Simulation summary

Formula	Symmetry	Theory	Remark	Highest-frequency Γ mode without LO–TO splitting [cm-1]
MgTaCo6	P4/mmm	r2SCAN	without LO-TO splitting	371